Computed values

Calculations on the surface step with line direction [001] on the (110) plane of Rh (Fm-3m, cubic) (not reconstructed, height of one monolayer) with DFT (PBEsol) (remark: the same calculation in r2SCAN+rVV10 missed its lab check; not converged with the slab's thickness or the k-mesh) yield an E_step per unit length (extrapolated to L → ∞ from terrace widths L = 4.0–14.7 Å) of 75.4 meV/Å.
With RPBE on rescaled PBEsol geometries, we obtain for the step along [1-10] on the (110) surface of WSi2 (C11b structure, unreconstructed, one layer high) (remark: the same calculation in r2SCAN+rVV10 missed its lab check; not converged with the slab's thickness or the k-mesh; the unreconstructed terrace may be unstable against steps) an E_step per unit length (extrapolated to L → ∞ from terrace widths L = 7.8–15.6 Å) of -17.8 meV/Å.
With r2SCAN+rVV10 on rescaled PBEsol geometries, we obtain for the surface step with line direction [1-10] on the (110) plane of Ir (Fm-3m, cubic) (not reconstructed, height of one monolayer) (remark: this method missed its lab check; not converged with the slab's thickness or the k-mesh; the unreconstructed terrace may be unstable against steps; run without spin, though a magnetic state lies lower) an E_step per unit length (extrapolated to L → ∞ from terrace widths L = 5.8–13.4 Å) of -43.4 meV/Å.
Calculations on the step along [0-11] (that of faces tilted towards (100)) on the (211) surface of W (Im-3m) (unreconstructed, one layer high) with DFT (PBEsol) (remark: the same calculation in r2SCAN+rVV10 missed its lab check; depends on the convention for the terraces' area, here their perpendicular projection) yield an E_step per unit length (extrapolated to L → ∞ from terrace widths L = 4.6–15.5 Å) of 150.5 meV/Å.